DFT results

## Zr2Ti2SiGe (Imma)
MS1 results
density of states within about 0.4 eV of the Fermi level: 0.792 states/eV per atom